First-principles data

Q: What does HSE06 on r2SCAN geometries give for 2H-CdSe (P6₃mc) with Cl substituting for 2.78% of the Se, 4.9×10²⁰ cm⁻³ (periodically arranged neutral impurities, cell dimensions from r2SCAN+rVV10 for the undoped crystal, no spin-orbit interaction) (remark: not checked against measurements)?
A: The Fermi level above the conduction band edge (undoped host with as many electrons in jellium) is 1.124 eV.

Q: What does LAK on r2SCAN geometries give for BAs (F-43m) with Si on 1.56% of the B sites (5.7×10²⁰ cm⁻³) (periodic array of neutral dopants, at the undoped r2SCAN lattice, no spin-orbit coupling) (remark: not checked against measurements)?
A: The Fermi level above the conduction band edge (undoped host with as many electrons in jellium) is 0.192 eV.